Simulation summary

GW (G₀W₀@PBEsol) run on BaSrZr2O6 (R3m) finished: computed minimum direct energy gap = 4.905 eV